Calculated properties

CrAu₃ (P6₃/mmc, #194), 90° spiral spin structure by BLYP => density of states within about 0.4 eV of the Fermi energy 0.430 states/eV per atom, maximum site-projected spin moment 3.917 Bohr magnetons, total energy with respect to the solution started from parallel spins -45.07 meV per Cr atom
CF₂OS (P2₁/c, #14) by r2SCAN+D3(BJ) => lowest optical-branch frequency at the BZ center (negative for an imaginary mode) 31.23 cm-1, mean high-frequency relative permittivity 2.333, directionally averaged long-wavelength refractive index 1.527
Ba₂MnP₂O₈ (C2/m, #12), biaxial ε∥ = -0.8%, (001) plane by r²SCAN => computed electronic band gap 1.68 eV
RuWO₅ (C2/c, #15) by r²SCAN (remark: doubtful: it includes the strain energy of another functional's geometry) => heat of formation -1.46 eV per atom
Ni₄In₃ (I4/mmm, #139) by GGA-PBEsol (remark: doubtful) => density of states within about 0.2 eV of the Fermi energy 0.704 states/eV per atom
Sr3CoBi2O9 (P-3m1) by GGA-PBEsol => net magnetization 0.08 μB per atom
Sr₂GaTe₄ (P2₁/m, #11) by r²SCAN => heat of formation -1.24 eV per atom
niobium (Nb) (Fd-3m, #227) by PBEsol+DMFT => long-time d-shell moment in the paramagnet (maximum over sites) 0.106 Bohr magnetons, maximum short-time (τ = 0) d-shell moment 1.770 Bohr magnetons, quasiparticle mass enhancement 1.110
CaCu₂O₂ (I4₁/amd, #141) by r²SCAN => heat of formation -1.56 eV per atom
CsRbZnFeH₆ (P3m1, #156) by PET-OMat-S (machine-learned potential) => average volume per atom 15.4 Å³ per atom
Sr2MnO3 (C2/c) by GGA-PBEsol (remark: not the ground state; doubtful: the gap is so narrow that the bands may be inverted) => hole eff. mass (directional harmonic avg.) 2.761 mₑ
Ba₄SSe₃ (R-3m, #166) by revPBE0 => computed electronic band gap 3.66 eV
Ag₂HfS₂Se (C2/m, #12) by PET-OMAD-S (machine-learned potential) => K0 35 GPa
Co2AgAl3 (P3m1) by SevenNet-0 (machine-learned potential) => heat of formation 0.02 eV per atom
IrPtRh₄Ni₂Al₈ (Imm2, #44) by MACE-MPA-0 (machine-learned potential) => average volume per atom 13.4 Å³ per atom
alpha-lead(II) oxide (P4/nmm, #129) by r2SCAN+rVV10 => hole eff. mass (directional harmonic avg.) 2.680 mₑ